First-principles data

We ran LDA on monoclinic La4Zn4InSn3 [Pm, #6] and found that its DOS within ~0.4 eV of E_F is 0.590 states/eV per atom. We ran GGA-PBEsol on tetragonal CrMoN2 [P4/mmm, #123] and found that its atomic volume is 9 Å^3/atom. Experimentally, unstrained CuInTe2 (chalcopyrite, I-42d) has a band gap of 0.98 eV. When orthorhombic CuInTe2 (copper indium ditelluride) [Pmn2_1, #31] (under biaxial strain of -1.5% in the (001) plane) is calculated with HSE, the calculated E_g is 0.4 eV. When rhombohedral Ag2RuBr6 [R-3, #148] is calculated with r2SCAN+rVV10, the largest on-site spin moment is 1.162 Bohr magnetons. When tetragonal Al3Ag2Cu2 [I4mm, #107] is calculated with GGA-PBEsol, the atomic volume is 15 Å^3/atom. We ran r²SCAN on cubic AlSn2TaO6 [Fm-3m, #225] and found that its m_e* is 0.26 m_0. When tetragonal InB4PSb4 [I-4, #82] is calculated with r²SCAN, the m_e* is 0.36 m_0. When Y3Ga3Zn2N2 [R-3m] (on the lattice of Y3Sc3Zn2N2) is calculated with r²SCAN, the DOS within ~0.4 eV of E_F is 0.558 states/eV per atom. We ran GGA-PBEsol on tetragonal Nb5Se4 [I4/m, #87] (under biaxial strain of +3% in the (110) plane) and found that its DOS within ~0.2 eV of E_F is 0.560 states/eV per atom, its elastic strain energy is 22.59 meV per atom and its average in-plane stress (σ_xx + σ_yy)/2 (tensile > 0) is 6.312 GPa. We ran GGA-PBEsol on ScTaMoIr [F-43m] and found that its atomic volume is 16 Å^3/atom. When monoclinic Cs2NiRhS4 [P2/c, #13] (-2% axial strain in the [010] direction) is calculated with HSE, the largest on-site spin moment is 1.241 Bohr magnetons, the elastic strain energy is 3.042 meV per atom and the applied uniaxial stress (σ > 0 for tension) is -2.181 GPa. We ran GGA-PBEsol on triclinic Rb2PbHfSe4 [P-1, #2] (P2/m ordering) and found that its calculated E_g is 0.5 eV. We ran GGA-PBEsol on RuCu3Al4 [Cmmm] and found that its DOS within ~0.2 eV of E_F is 0.338 states/eV per atom. We ran r²SCAN on tetragonal MnIr4CuCd2 [P4/mmm, #123] and found that its DOS within ~0.4 eV of E_F is 1.041 states/eV per atom, its degree of spin polarisation around E_F is -11.09 % and its largest on-site spin moment is 3.797 Bohr magnetons. When Fe5PtPdNi [Amm2] is calculated with r²SCAN, the DOS within ~0.4 eV of E_F is 0.696 states/eV per atom, the degree of spin polarisation around E_F is -62.11 % and the largest on-site spin moment is 2.981 Bohr magnetons. When trigonal Zr2TiS6 [P-31m, #162] (ordered P-31m structure with 33% unlike-atom pairs) is calculated with LDA (remark: doubtful: it includes the strain energy of another functional's geometry), the energy difference ΔE with respect to the P-31m arrangement having 67% dissimilar-atom pairs is 3.458 meV per atom. We ran PET-OMat-S (machine-learned potential) on monoclinic Rb8SeSTe2 [P2/m, #10] and found that its atomic volume is 48 Å^3/atom. We ran LDA on rhombohedral MgCd5ZnTe7 [R3m, #160] and found that its reciprocal of the direction-averaged inverse hole effective mass is 0.182 m_0. We ran r2SCAN-L on tetragonal Nb2Mn3Al [P4/mmm, #123] and found that its DOS within ~0.2 eV of E_F is 0.906 states/eV per atom, its degree of spin polarisation around E_F is 10.80 % and its largest on-site spin moment is 2.454 Bohr magnetons. When Co2AlSi [Fm-3m] (no spin) is calculated with RPA@PBEsol (remark: doubtful: it includes the strain energy of another functional's geometry), the energy relative to the ferromagnetically initialized state is 55.73 meV per Co atom. We ran LDA on orthorhombic AgFe2SbTe4 [Ama2, #40] (remark: not the ground state) and found that its DOS within ~0.4 eV of E_F is 1.132 states/eV per atom, its degree of spin polarisation around E_F is -55.40 % and its largest on-site spin moment is 2.883 Bohr magnetons. When Rh5Ni4 [C2/m] is calculated with GGA-PBEsol (remark: doubtful), the degree of spin polarisation around E_F is -2.82 %. When PbCO3 [Pmmn] (at 2 GPa) is calculated with r2SCAN+rVV10 (remark: doubtful), the reciprocal of the direction-averaged inverse hole effective mass is 2.586 m_0. When orthorhombic Cu2SnTe3 [Cmc2_1, #36] (under biaxial strain of +1% in the (001) plane) is calculated with GGA-PBEsol, the atomic volume is 28 Å^3/atom.